Simulation summary

r2SCAN meta-GGA run on Mg3TeO6 (R3) finished: electronic permittivity = 3.23, ionic permittivity = 5.80, refractive index = 1.80, birefringence = 0.008, reflectance below the gap = 0.081, electronic polarisability = 10.8 Å³ per formula unit